{"formula": "the gas-phase reaction Li(NEt2) → Li + NEt2", "xc": "ωB97M-V//PBE0-D3(BJ)", "remark": "not checked against measurements", "bond dissociation enthalpy at 298 K [kJ/mol]": 251.8, "free energy change ΔG for the reaction at 298 K, 1 bar [kJ/mol]": 216, "free energy change ΔG for the reaction at 500 K, 1 bar [kJ/mol]": 191, "free energy change ΔG for the reaction at 700 K, 1 bar [kJ/mol]": 166}
{"formula": "gas-phase reaction NbCl4(NHtBu) → NbCl4 + NHtBu", "xc": "PBE0-D3(BJ)", "remark": "not checked against measurements", "bond dissociation enthalpy at 298 K [kJ/mol]": 251.9, "entropy of reaction at 298 K and 1 bar [J/(mol K)]": 194}
{"formula": "the gas-phase reaction CFCl3 → CCl3 + F", "xc": "ωB97M(2)//PBE0-D3(BJ)", "bond dissociation enthalpy at 298 K [kJ/mol]": 438.6}
{"formula": "the gas-phase reaction Bi(OtBu)3 → Bi(OtBu)2 + OtBu", "xc": "r²SCAN-D4//PBE0-D3(BJ)", "remark": "not checked against measurements", "bond dissociation enthalpy at 298 K [kJ/mol]": 260.0}
{"formula": "the gas-phase reaction Cu(nacnac)(PF3) → Cu(nacnac) + PF3", "case": "nacnac: N,N'-dimethyl-2,4-pentanediiminato", "xc": "PBE0-D3(BJ)", "remark": "this method missed its lab check", "bond dissociation enthalpy at 298 K [kJ/mol]": 126.5, "entropy of reaction at 298 K and 1 bar [J/(mol K)]": 158}
{"formula": "the gas-phase reaction SeClBr → SeCl + Br", "xc": "ωB97M-V//PBE0-D3(BJ)", "bond dissociation enthalpy at 298 K [kJ/mol]": 188.1, "free energy change ΔG for the reaction at 298 K, 1 bar [kJ/mol]": 156, "free energy change ΔG for the reaction at 500 K, 1 bar [kJ/mol]": 134, "free energy change ΔG for the reaction at 700 K, 1 bar [kJ/mol]": 111}
{"formula": "gas-phase reaction W(CO)5(CNMe) → W(CO)5 + CNMe", "case": "CNMe: methyl isocyanide", "xc": "ωB97M(2)//PBE0-D3(BJ)", "remark": "this method missed its lab check", "bond dissociation enthalpy at 298 K [kJ/mol]": 216.2}
{"formula": "the gas-phase reaction SbCl2Br → SbCl2 + Br", "xc": "ωB97M-V//PBE0-D3(BJ)", "bond dissociation enthalpy at 298 K [kJ/mol]": 261.0, "free energy change ΔG for the reaction at 298 K, 1 bar [kJ/mol]": 223, "free energy change ΔG for the reaction at 500 K, 1 bar [kJ/mol]": 197, "free energy change ΔG for the reaction at 700 K, 1 bar [kJ/mol]": 170}